Calculated properties

Formula	Space group	Theory	Electron effective mass m<sub>e</sub>* along the c direction [m0]	Electron effective mass m<sub>e</sub>* along the a direction [m0]
Mg2MnO2(BO3)	Pbam	r2SCAN+U	1.0	4.7